Computed values

La2Pd2CuAl5 (Ibam) | r²SCAN | net moment: 0.00 μB/atom
Ba14Mn15GeO35 (F23) | r2SCAN+U (remark: the magnetic order is undecided) | net moment: 0.20 μB/atom
Tl2AlCrF6 (I4/mmm) | r2SCAN+U | net moment: 0.00 μB/atom
Ba6Nb2O11 (P1) | PBE | net moment: 0.00 μB/atom
Li2ZnO2 (P21/m) | r²SCAN | net moment: 0.00 μB/atom
CoTcCl6 (R-3) | r2SCAN+U | net moment: 0.00 μB/atom
KMn3O6 (Cm) | r2SCAN+U | net moment: 0.00 μB/atom
Na2LuBiS4 (R-3m) | r2SCAN+rVV10 | net moment: 0.00 μB/atom